Calculated properties

Ca3Zn4As4 (space group Immm), at 2.5 GPa
functional: PBEsol
longest distance from As to its first shell of neighbours: 2.977 Å
change in volume: -3.586 %

ordered TiCl1.5I1.5 (space group Amm2), -1% uniaxial strain along [100]
functional: PBE+D3(BJ)
lattice constant a: 5.858 Å
lattice constant b: 11.62 Å
lattice constant c: 6.893 Å
density: 4.124 g/cm³
mean distance to the nearest neighbour: 2.546 Å
shortest distance from Ti to its first shell of neighbours: 2.420 Å

cubic rubidium manganese trifluoride, +2% biaxial strain in the (001) plane, other dimensions held
functional: AM05
largest spin moment on one atom: 4.533 μB
energy relative to the unstrained cell: 5.404 meV/atom
mean in-plane stress, positive in tension: 2.716 GPa

In4NPAs2 (space group R3m)
functional: LDA
volume: 23.6 Å³/atom